First-principles data

Formula  Symmetry  Theory  Remark  Energy of mixing ΔE$_{mix}$ (reference states: CaAgPb$_2$ and CaAuPb$_2$, both in space group P4/nmm) [meV per atom]
intermetallic Ca$_2$AgAuPb$_4$  P$\bar{4}$m2  r2SCAN+SOC  doubtful: it includes the strain energy of another functional's geometry  -5.476